DFT results

1. Ge3O14TiY4 (R-3m): DFT-r2SCAN average volume per atom 11.2 Å^3/atom
2. N2O (Pnma): rev-vdW-DF2 average volume per atom 16.0 Å^3/atom
3. Be15Nb2Pd2 (R-3m): r2SCAN+rVV10 average volume per atom 9.8 Å^3/atom
4. Ga7Mn5Sc (Imm2): DFT-r2SCAN average volume per atom 15.3 Å^3/atom
5. Se2Si9 (P-4m2): r2SCAN+rVV10 average volume per atom 21.6 Å^3/atom
6. Ir4LaNb4O24Sr7 (P1): DFT-r2SCAN average volume per atom 12.7 Å^3/atom
7. KLiO (P4/nmm): DFT-r2SCAN average volume per atom 12.9 Å^3/atom
8. BeKSb (P6_3/mmc): DFT-HSE06 average volume per atom 27.7 Å^3/atom
9. Ga2NbRh3 (P2_1/m): DFT-r2SCAN average volume per atom 14.4 Å^3/atom
10. Ba2HfN4Zr (Pmma): DFT-r2SCAN average volume per atom 18.1 Å^3/atom
11. CoSn8 (P-62m): r2SCAN+rVV10 average volume per atom 24.7 Å^3/atom
12. CsKC14Bi6 (P6): r2SCAN+rVV10 average volume per atom 21.6 Å^3/atom
13. Bi2Ir (Pa-3): DFT-r2SCAN average volume per atom 24.9 Å^3/atom
14. Al4MgTi5 (P4/m): DFT-r2SCAN average volume per atom 16.8 Å^3/atom
15. GeNi4O6 (P-3m1): r2SCAN+U average volume per atom 9.8 Å^3/atom
16. Hf3O12Tl4 (P-1): DFT-r2SCAN average volume per atom 13.2 Å^3/atom